r2SCAN+D3(BJ) predicts that ZnSnSeTe in P-6m2 has an average volume per atom of 34.4 Å^3/atom.